{"formula": "Ge-doped Σ7 (321)[-111] symmetric tilt grain boundary in bcc Mo", "case": "one segregated atom for every 0.93 nm² of boundary", "xc": "r²SCAN", "remark": "only its sign was checked against measurements", "change in Griffith work of interfacial separation per solute atom (Rice-Wang, negative if embrittling), solute at the energetically preferred site on either fracture surface [eV]": -1.17, "change in ideal work of separation per area, solute in its most stable free-surface site on either side [J/m2]": -0.20}
{"formula": "Rh (fcc) sigma-3 (112)[1-10] symmetric tilt grain boundary containing Ag", "case": "one segregated atom for every 0.71 nm² of boundary", "xc": "r²SCAN", "remark": "only its sign was checked against measurements", "change in Griffith work of interfacial separation per solute atom (Rice-Wang, negative if embrittling), solute at the energetically preferred site on either fracture surface [eV]": -1.09, "change in ideal work of separation per area, solute in its most stable free-surface site on either side [J/m2]": -0.25}
{"formula": "Ni substituting for Si at the coincidence interface of tetragonal MoSi2(110) with Ti-terminated TiN(111)", "case": "one solute atom per 0.71 nm², matched at 4:9 surface cells, rotated by 0.1°, TiN strained by 0.9% and 0.6%", "xc": "RPBE", "remark": "the same calculation in r2SCAN missed its lab check; an idealized interface, with no sites tried inside the TiN; the conductor would break within itself first", "change in ideal work of separation per segregant atom, Rice-Wang thermodynamic model, segregant on the MoSi2 fracture surface (negative if embrittling) [eV]": -0.66}
{"formula": "Zr at the (10-13)[1-210] symmetric tilt grain boundary in hcp Ru", "case": "one solute atom per 0.67 nm²", "xc": "PBEsol", "remark": "only its sign in r2SCAN was checked against measurements", "change in Griffith work of interfacial separation per solute atom (Rice-Wang, negative if embrittling), solute at the energetically preferred site on either fracture surface [eV]": -0.78}